DFT results

## argutite (GeO2), substitutional Tc impurity at the Ge site, charge +1, spin 1, about C2h symmetry, nucleus: Ge with 6 O at 1.85 to 1.91 Å, 3.48 Å from the atom with the most spin, mean of 4 alike
r2SCAN on HSE06 geometries results
remark: the ground state is unsure
quadrupole coupling eQVzz/h of ⁷³Ge: 14.2 MHz
net spin on the atom (in its Voronoi cell): 0.004 electrons